DFT results

At the r2SCAN level, an O atom (bonded to 1 In, 1 Ga and 1 Zn; 3.28 Å from the defect) at interstitial H (charge +1; as a hydroxyl; nearest metals In at 2.8 Å, In at 2.8 Å, Ga at 2.8 Å, In at 2.9 Å and Ga at 2.9 Å) in amorphous InGaZnO4 of low density (4.75 g/cm³) (remark: not checked against measurements; a learned potential made the glass; without the cell's charged background, about 0.2 eV higher per unit of positive charge; with the core hole its sign may differ) shows an initial-state ΔBE(O 1s) vs. the O mean in the defect-free film of 0.18 eV and an initial-state ΔBE(O 1s) vs. the same atom without the defect of 0.10 eV.
At the r2SCAN ΔSCF on r2SCAN+rVV10 geometries level, an In atom (bonded to 3 Cl, and to O of the surface) of intact adsorbed InCl3 on α-cristobalite SiO2 (101) with silanol number αOH = 4.9 nm⁻² (single silanols) (adsorbed at a surface density of 0.61 × 10¹⁴ per cm²) (remark: not checked against measurements) shows an EB(In 3d5/2) − EB(In 3d5/2 of In bonded to 3 Cl in gas-phase InCl3) of -1.45 eV, an In 3d5/2 BE shift, initial-state part (reference: In bonded to 3 Cl in gas-phase InCl3) of -0.79 eV and a final-state effect on the In 3d5/2 core-electron binding energy shift from In bonded to 3 Cl in gaseous InCl3 of -0.66 eV.
At the PBEsol level, the band of the skeletal bend at W bonded to five F and two O (mixed with the skeletal bend at Hf bonded to F and six O; the 3rd highest in wavenumber of 3 such; one mode per cell) at the reacting site after the step O-H* + WF6 → O-WF5* + HF on hydroxylated monoclinic HfO2(-111) with terminal and bridging OH densities of 2.3 and 2.3 nm⁻² respectively (1.3 nm² surface cell) (remark: not checked against measurements; the product may have lower forms; less sure, as it couples to atoms that were held) shows an infrared intensity per cell for polarization perpendicular to the surface of 15 km/mol.
At the RPBE level, P_Ti at the (011) twin boundary in C54 TiSi2 (areal solute density 1/1.13 nm⁻², indices referred to a cell with a < b < c) (remark: not checked against measurements) shows a segregation energy at the most stable site, relative to a substitutional site in bulk TiSi2 (negative = favorable segregation) of -0.75 eV.
At the r2SCAN+rVV10 with spin–orbit coupling level, a vacancy of W in free-standing monolayer WS2 (2H) under 2% biaxial tension (remark: such values missed their lab check) shows a (0/+) charge transition level above the VBM of -0.41 eV, a (0/+) charge transition level below the CBM of 1.84 eV, a (+1/0) transition level referenced to vacuum of -6.20 eV, a (-/0) charge transition level above the VBM of 0.82 eV, a (-/0) charge transition level below the CBM of 0.60 eV and a (0/-1) transition level referenced to vacuum of -4.97 eV.
According to PBEsol ΔSCF on r2SCAN+rVV10 geometries, a C atom (in C2H5S; bonded to 2 H, C and S) of reacted EtSH (split into C2H5S (on Si) and H (on Si)) on bare Si(100), with buckled dimers (p(2×2)) (coverage 0.85 per nm²) (remark: its lab check passed, but had no case like this; other products may be lower) has a BE(C 1s) relative to E_vac of the surface prior to adsorption (single-line experimental calibration) of 290.13 eV.